DFT (r2SCAN) predicts that HfNbVN3 (space group Cm) has a resistivity ρ at 300 K of 53.0 micro-ohm cm.
DFT (r2SCAN) gives ordered MoSi0.5Ge1.5 (space group No. 8) (remark: doubtful) a resistivity ρ at 300 K of 22.5 micro-ohm cm.
DFT (r2SCAN) predicts that TaTiN2 (space group P321) (on the lattice of TaMoN2) has a resistivity ρ at 300 K of 49.1 micro-ohm cm.
DFT (r2SCAN) predicts that C6 Hf1 Ti5 (space group No. 164) has a resistivity ρ at 300 K of 13.7 micro-ohm cm.
DFT (r2SCAN) gives Al4 Rh1 Si2 Sr1 (space group No. 123) a resistivity ρ at 300 K of 26.8 micro-ohm cm.
DFT (r2SCAN) predicts that alpha-TiAu has a resistivity ρ at 300 K of 16.2 micro-ohm cm.
DFT (PBEsol) gives Al3 Ca3 Ga2 Zn1 (space group No. 189) a resistivity ρ at 300 K of 35.3 micro-ohm cm.
DFT (PBEsol) gives InAl3N2As2 (space group P3m1) (+1% biaxial strain in the (11-20) plane, other dimensions held) (remark: doubtful) a resistivity ρ at 300 K of 57.5 micro-ohm cm.
DFT (r2SCAN) gives SrMgPd2 (space group R-3m) a resistivity ρ at 300 K of 10.3 micro-ohm cm.
DFT (PBEsol) predicts that C2 Mo1 Ta1 (space group No. 194) (fixed MoVC2 cell) has a resistivity ρ at 300 K of 20.9 micro-ohm cm.
DFT (r2SCAN) predicts that Mo3 Nb2 W4 (space group No. 164) has a resistivity ρ at 300 K of 5.4 micro-ohm cm.
DFT (r2SCAN) predicts that Cu1 Mo1 Nb1 Zr1 (space group No. 216) has a resistivity ρ at 300 K of 29.2 micro-ohm cm.